Computed values

When IrCsS2 [#164] is calculated with LDA, the formation energy per atom is -0.9 eV atom⁻¹.
We ran PBEsol on HfVC [Pmn21] and found that its formation energy per atom is -0.5 eV atom⁻¹.
We ran r²SCAN+SOC on CuAuMg4 [#97] and found that its formation energy per atom is -0.3 eV atom⁻¹.
We ran LDA on Zn2PdNi2Ca [#164] (remark: doubtful: it includes the strain energy of another functional's geometry) and found that its formation energy per atom is -0.3 eV atom⁻¹.
We ran HSE06+D3(BJ) on SnHf2Se4Te2 [#12] and found that its formation energy per atom is -0.9 eV atom⁻¹.
When ordered Si2.5Ge1.5C [#160] is calculated with LDA, the formation energy per atom is 0.4 eV atom⁻¹.
We ran rev-vdW-DF2 on NaLaIn2Cl6 [R3] and found that its formation energy per atom is -1.8 eV atom⁻¹.
When SnCdCu2S2Se2 [#42] is calculated with LDA (remark: doubtful: it includes the strain energy of another functional's geometry), the formation energy per atom is -0.4 eV atom⁻¹.
We ran MS2 on ordered HgS0.25Se0.25Te0.5 [#121] (remark: doubtful: it includes the strain energy of another functional's geometry) and found that its formation energy per atom is -0.1 eV atom⁻¹.
We ran PBEsol on NbMo2RuN4 [P3m1] (remark: doubtful) and found that its formation energy per atom is -0.5 eV atom⁻¹.
When ZnCuPdCa [#160] is calculated with r2SCAN, the formation energy per atom is -0.4 eV atom⁻¹.
When CaAu4Sb2 [R-3m] is calculated with r2SCAN, the formation energy per atom is -0.3 eV atom⁻¹.
We ran r2SCAN on ordered Zr0.75Ti0.25Te2 [#166] (remark: doubtful: it includes the strain energy of another functional's geometry) and found that its formation energy per atom is -1.0 eV atom⁻¹.
When Ba4H4At3Cl [#107] is calculated with r2SCAN, the formation energy per atom is -1.5 eV atom⁻¹.
We ran LAK on CdPb3Te4 [#12] (remark: doubtful: it includes the strain energy of another functional's geometry) and found that its formation energy per atom is -0.4 eV atom⁻¹.
When CdBaH2O2F2 [#6] is calculated with r²SCAN+D3(BJ)-ATM, the formation energy per atom is -2.2 eV atom⁻¹.